With rev-vdW-DF2, we obtain for PdAl2 (space group Fm-3m) (remark: not checked against measurements; counts from a falsely ferromagnetic state of an element) a harmonic free energy of formation at 200 °C of -0.619 eV/atom, a harmonic free energy of formation at 300 °C of -0.617 eV/atom and a harmonic free energy of formation at 400 °C of -0.615 eV/atom. Calculations on the NCCC⁺ + H dissociation pathway of isolated HC3N⁺ (parent molecule: cyanoacetylene) with ωB97M-V//ωB97X-D3(BJ) (remark: not checked against measurements) yield a dissociation energy at 0 K of 6.11 eV. With rev-vdW-DF2, we obtain for dissociation of adsorbed cyclo[CCHCH(O)CH2CH2CH] into cyclo[CCCH2CH2CH(O)CH]* and H* on W(110) a C-H distance in the transition state (breaking bond) of 1.50 Å, a magnitude of the transition state's imaginary frequency (rigid slab) of 965 cm-1, a net Bader charge on the adsorbate in the transition state of -1.96 e and a zero-point correction to the forward barrier of -0.13 eV. Calculations on gaseous MoCl3(NEt2)⁻ (quartet, anion of: trichloro(diethylamido)molybdenum) with ωB97X-D3(BJ) yield a shortest Mo-Cl distance (center to ligand) of 2.352 Å, a longest Mo-Cl distance (center to ligand) of 2.410 Å, a Mo-N distance of 1.935 Å, a smallest Cl-Mo-Cl angle of 97 degrees, a largest Cl-Mo-Cl angle of 146 degrees and a smallest Cl-Mo-N angle of 96 degrees.